| compound | symmetry | method | refractive index n (λ → ∞) | ion-clamped dielectric constant | real refractive index (589 nm) | long-wavelength birefringence | Δn at 589 nm | Abbe value |
|---|---|---|---|---|---|---|---|---|
| As2 O9 Zr2 | Cmce | r2SCAN shifted to the HSE06 gap | 1.81 | 3.27 | 1.84 | 0.149 | 0.162 | 42 |